We ran r2SCAN+U on tetragonal Ba<sub>4</sub>Nd<sub>2</sub>Cu<sub>2</sub>O<sub>9</sub> (P-4n2) (remark: 4f levels left out) and found that its calculated min. direct gap is 1.99 eV.
We ran r2SCAN+rVV10 on CaPbSn2Cl8 (P-1) and found that its DOS effective mass m<sub>d</sub>* of the conduction band is 2.0 m_0, its effective density of states in the conduction band at 300 K is 7e+19 cm⁻³, its CB1–CB2 separation is 0.14 eV, its hole mass is 1.6 m_0, its m*<sub>DOS</sub>,h is 3.4 m_0 and its VB effective density of states at 300 K is 1.6e+20 cm⁻³.
When hexagonal Ba<sub>6</sub>AmCl<sub>2</sub>F<sub>12</sub> (P-6) is calculated with r2SCAN, the DOS effective mass m<sub>d</sub>* of the conduction band is 0.39 m_0, the effective density of states in the conduction band at 300 K is 6.1e+18 cm⁻³, the ΔE to next CB (same spin) is 0.51 eV, the energy of the opposite-spin conduction band minimum above the CBM is 0.12 eV, the m*<sub>DOS</sub>,h is 21 m_0 and the VB effective density of states at 300 K is 2.5e+21 cm⁻³.
When monoclinic NbOIBr<sub>2</sub> (C2) is calculated with r2SCAN+rVV10, the ΔE<sub>f</sub> is -1.45 eV/atom.